DFT results

[harmonic transition-state theory on rev-vdW-DF2] reaction Al(N(CH3)2)2(Me-amd)* → Al(N(CH3)2)2* + Me-amd* on Al-terminated θ-CuAl2(001), Me-amd: N,N'-dimethylacetamidinate (remark: this method missed its lab check on barriers): log10 of the forward rate coefficient in s⁻¹ at 200 °C = 6.9, log10 of the forward rate coefficient in s⁻¹ at 300 °C = 8.4, log10 of the forward rate coefficient in s⁻¹ at 400 °C = 9.4, log10 of the reverse rate coefficient in s⁻¹ per surface site at 300 °C, for unit coverages of the reacting species = 4.5, common logarithm of the reaction probability per molecule striking the surface from the gas at 300 °C = 0.0
[PBEsol ΔSCF on r²SCAN+rVV10 geometries] aminated (001) surface of monoclinic HfO2 with 3.8 bridging NH2 and 3.8 bridging OH groups per nm², Cl atom (bonded to Hf of the surface; accepting an H bond from N, accepting an H bond from O) of reacted SiMe3Cl (split into C3H9Si (on N) and Cl (on Hf)), 0.95 nm⁻² coverage (remark: not checked against measurements; the surface is metastable, as it has a lower form; other products may be lower): chemical shift ΔE_b of the Cl 2p3/2 photoelectron line against Si-bonded Cl in trimethylsilyl chloride vapour = -3.12 eV
[HSE06 ΔSCF on r²SCAN+rVV10 geometries] α-cristobalite SiO2(101) with 4.9 single silanols per nm², C atom (in C9H17N2O3Zr; bonded to H, 2 C and Zr; one of 5 alike) of the adsorbed product of the step O-Zr(C5H5)(NMe2)2* + O3 → O-Zr(C5H5)(NMe2)(NMeCH2-OOOH)* (earlier: ZrCp(NMe2)3 binds at O-H and loses NMe2 as HNMe2), coverage 0.61 per nm² (remark: its lab check passed, but had no case like this; the product may have lower forms): BE(C 1s) relative to E_vac of the surface prior to adsorption (single-line experimental calibration) = 290.59 eV
[r²SCAN-D4//PBE0-D3(BJ)] the gas-phase reaction CHCCHCCHCHO → CHCCHCCH + HCO (remark: not checked against measurements): heat of reaction, ΔH, at 298 K = 278.4 kJ/mol
[r²SCAN] diamond (carbon), H interstitial defect neighboring As on a lattice site, charge 0, C3v symmetry, local vibrational mode: the 2nd highest of 2, 2-fold degenerate: vibrational frequency in the harmonic approximation = 1877 cm^-1, harmonic vibrational wavenumber (fewer displacements, as in the comparison of functionals) = 1883 cm^-1
[r²SCAN] amorphous In-Zn oxide (In:Zn = 2:1), In atom (neighbours O at 2.09, 2.10, 2.17, 2.22, 2.23 and 2.62 Å; nearest metal Zn at 2.97 Å; 5.44 Å from the defect) at an O vacancy (charge +1; the missing O was bonded to 2 In and 2 Zn; nearest metals In at 1.8 Å, Zn at 2.3 Å, Zn at 2.6 Å, In at 2.6 Å and Zn at 3.3 Å) (remark: not checked against measurements; a learned potential made the glass; it may ionize in a larger cell; this method's Ga and In couplings were 30 to 70% too small in two measured radicals; the isotropic part lacks core polarization; this form is never the stable one in HSE06): ¹¹⁵In isotropic hyperfine coupling constant = 69.8 MHz, principal value of A(¹¹⁵In) with the smallest magnitude = 68.9 MHz, principal hyperfine parameter A_ii of ¹¹⁵In (second largest in magnitude) = 68.9 MHz, largest-magnitude eigenvalue of the In-115 hyperfine matrix = 71.6 MHz
[r²SCAN+rVV10] wurtzite Zn0.67Mg0.33O with hafnium substituted on 2.08% of cation sites and a compensating cation-vacancy concentration of 2.08% of cation sites, fully relaxed, single Zn30Mg16HfO48 SQS: mean Z*_⊥(O), perpendicular to c = -1.97 e, mean Z*_33 of O (3 ∥ c) = -2.05 e
[HSE] alpha-tin monoxide, Ti interstitial defect, Δμ_i = 0 for all elements, relative to the elemental phases (remark: an unsure finite-size correction; a lower state may be missing; a hybrid suits this metal reservoir poorly; not checked against measurements): formation energy with the Fermi level at midgap = 0.21 eV, ground-state defect charge for E_F − E_V = E_g/2 = 2 e, defect formation energy of the +2 charge state for E_F at the valence band edge = -0.14 eV, defect formation energy of the +1 charge state for E_F at the valence band edge = 0.07 eV